Calculated properties

formula; symmetry; case; functional; remark; result; experiment
InZnPd4Sc2; C2/m; R-3m order; r2SCAN meta-GGA; -; "lattice constant a 7.858 Å; lattice constant b 4.550 Å; lattice constant c 7.913 Å; density 8.650 g/cm³; mean distance to the nearest neighbour 2.720 Å"; -
Be5Cd3Se4Te4; R3m; -; DFT (PBEsol); -; energy of formation -0.4 eV per atom; -
SnGaInPt3La3; Pm; -1.5% biaxial strain in the (100) plane; DFT (PBEsol); -; volume 22 Å³ per atom; -
C6H6O7; P212121; -; rVV10; doubtful; mean electron mass 6.18 electron masses; -
ScAuP2Se6; P-31c; -; r2SCAN-L; doubtful: it includes the strain energy of another functional's geometry; energy of formation -0.5 eV per atom; -
In4HgSb4Se; R3m; -; PET-OMat-S (machine-learned potential); -; volume 36 Å³ per atom; -
Mg2Zn3Te2O3; P1; -; r2SCAN+D3(BJ)-ATM; -; energy of formation -1.4 eV per atom; -
silver tantalate; C2/m; at 3 GPa; HSE06 hybrid DFT; -; theoretical band gap 3.3 eV; -
copper(I) dicyanamide; Pnma; -2% biaxial strain in the (001) plane; DFT (PBEsol); -; volume 14 Å³ per atom; -
NiFe2Mn3; P3m1; -; PET-OMat-S (machine-learned potential); -; lowest optical phonon at the zone centre (negative if imaginary) 72.97 cm⁻¹; -
C4H10Br2CuN10; P-1; -; rVV10; without LO-TO splitting; top optical phonon 3373 cm⁻¹; -
Na5HF4; C2/m; +0.5% biaxial strain in the (010) plane; HSE06 hybrid DFT; -; "longest distance from Na to its first shell of neighbours 2.362 Å; strain normal to the (010) plane -0.297 %"; -
Ni3TaSi2; C2/m; -; DFT (PBEsol); -; density of states within about 0.4 eV of the Fermi level 0.583 states/eV per atom; -
ZrSc8P6; R-3; at 1.5 GPa; DFT (PBEsol); -; "density of states within about 0.4 eV of the Fermi level 0.469 states/eV per atom; shear modulus (Hill average) 44.73 GPa; Young's modulus (Hill average) 112.7 GPa; elastic constant C11 151.6 GPa; elastic constant C12 61.33 GPa; elastic constant C13 60.90 GPa"; -
bismuth oxybromide; -; freestanding sheet, on the lattice of BiOCl; SCAN; -; ionization potential 7.5 eV; -
PtTi2S6; P-3m1; on the lattice of Hf2PtS6; HSE06+D3(BJ); -; theoretical band gap 0.7 eV; -
BiSnIn2Au; P3m1; +3% biaxial strain in the (0001) plane; BLYP; -; volume 33 Å³ per atom; -
4H-silicon carbide; -; +1.5% shear strain between [1-100] and [11-20]; DFT (PBEsol); -; "hole mass (harmonic mean over directions) 0.722 m_e; energy relative to the unstrained cell 1.385 meV/atom; shear stress 2.848 GPa"; unstrained SiC (4H, P63mc): hole mass 1 m_e (density-of-states)
ordered Co3Al2.5Ga1.5; Pm; Pm order with 75% unlike pairs; r2SCAN meta-GGA; -; energy of formation -0.3 eV per atom; -
Ir7Sn; Fm-3m; -; rev-vdW-DF2; doubtful; "density of states within about 0.2 eV of the Fermi level 0.821 states/eV per atom; elastic constant C44 202.0 GPa"; -
SnGe3Se3Te; Pm; +1.2% biaxial strain in the (001) plane; r2SCAN+rVV10; -; mean electron mass 0.25 electron masses; -
HgMg3S2Se2; R3m; on the lattice of Cd3HgS2Se2; r2SCAN meta-GGA; -; "mean distance to the nearest neighbour 2.582 Å; mean distance from the Mg site to its 4 nearest neighbours 2.604 Å"; -
NiNb7; R-3m; -1% uniaxial strain along [11-20]; r2SCAN meta-GGA; -; "density of states within about 0.4 eV of the Fermi level 0.950 states/eV per atom; energy relative to the unstrained cell 0.651 meV/atom; uniaxial stress, positive in tension -1.248 GPa"; -
Ni2Pd6Ta; C2/m; -; MACE-MPA-0 (machine-learned potential); -; lowest optical phonon at the zone centre (negative if imaginary) 70.26 cm⁻¹; -
SnHfPb2O6; Fm-3m; -; rSCAN; -; theoretical band gap 3.1 eV; -
Mo4C3; R-3m; -; DFT (PBEsol); -; energy of formation 0.0 eV per atom; -
PbGe11; C222; -; SevenNet-0 (machine-learned potential); -; lowest optical phonon at the zone centre (negative if imaginary) 36.67 cm⁻¹; -
PbRuO3; Pnma; -; DFT (PBEsol); -; "density of states within about 0.4 eV of the Fermi level 0.669 states/eV per atom; spin polarisation near the Fermi level -14.35 %; largest spin moment on one atom 0.581 μB"; -
MoWNbTa; P4/nmm; -; DFT (PBEsol); -; "density of states within about 0.4 eV of the Fermi level 0.698 states/eV per atom; energy relative to the F-43m order -2.857 meV/atom"; -
AuZnNi8Lu2; P-4m2; -; PET-OMat-S (machine-learned potential); -; "elastic constant C44 72.03 GPa; Poisson's ratio (Hill average) 0.310; longitudinal speed of sound in a polycrystal 4.588 km/s; transverse speed of sound in a polycrystal 2.407 km/s; elastic Debye temperature 336.6 K"; -
Pt3PdLa4Si4; P1; P1 order; r2SCAN meta-GGA; -; "density of states within about 0.4 eV of the Fermi level 0.602 states/eV per atom; energy relative to the C2 order 0.299 meV/atom"; -
La2NiO4; I4/mmm; +2% biaxial strain in the (001) plane; rVV10; -; net moment 0.2 μB per atom; -